DFT results

Q: What does PBEsol+D3 give for SrMg2P2 in P-3m1?
A: The average volume per atom is 22.5 Å3/atom.

Q: What does GAM give for tetragonal HfCoNiSi2 (hafnium cobalt nickel silicide) in I-4m2 (remark: without LO-TO splitting)?
A: The top zone-centre optical mode is 582 1/cm.

Task: estimate the DFT (r2SCAN) result for orthorhombic Ga2InAsSb2 in Imm2 (+1.5% [001] uniaxial strain).
Answer: wavenumber of the lowest-lying optical phonon at the Brillouin zone centre (negative if imaginary) 46.96 1/cm

Task: estimate the rVV10 result for trigonal HfNb2Se6 (hafnium niobium selenide) in P-31m.
Answer: density of states N(E) averaged over approximately E_F ± 0.2 eV 0.574 states/eV per atom, Hill shear modulus 25.47 GPa, Young's modulus (Voigt–Reuss–Hill average) 63.19 GPa, stiffness matrix element C11 113.7 GPa, stiffness matrix element C12 27.06 GPa and stiffness matrix element C13 15.12 GPa